First-principles data

When Al2Co2NiPt (space group P-4m2) is calculated with HISS, the density of states within about 0.4 eV of the Fermi level is 0.326 states/eV per atom.
We ran r2SCAN+D3(BJ) on Pt2S3Se2TaTe (space group Cm) and found that its density of states within about 0.4 eV of the Fermi level is 0.353 states/eV per atom, its highest zone-centre vibration of the computed cell is 379.9 cm⁻¹ and its energy of mixing from TaPt2S3Se3 and TaPt2S3Te3 in the Cm structure is -28.47 meV/atom.
We ran OFR2 on Ge4MnTi7 (space group C2/m) (ε_biax = +1.6% in the (001) plane) and found that its density of states within about 0.4 eV of the Fermi level is 0.736 states/eV per atom.
When AsTe2 (space group P21) is calculated with optB88-vdW, the density of states within about 0.4 eV of the Fermi level is 0.264 states/eV per atom.
When Ca4IrLa4Ru (space group I4/mmm) is calculated with AM05, the density of states within about 0.4 eV of the Fermi level is 0.965 states/eV per atom.
When CdCl4Hg3Tl4 (space group I-42m) is calculated with r2SCAN+SOC, the density of states within about 0.4 eV of the Fermi level is 0.082 states/eV per atom.
We ran HSEsol+SOC on Sc6SiSn2Te3 (space group C2/m) and found that its density of states within about 0.4 eV of the Fermi level is 0.173 states/eV per atom.
We ran SCAN on C6Ti5Zr (space group P-3m1) and found that its density of states within about 0.4 eV of the Fermi level is 0.141 states/eV per atom.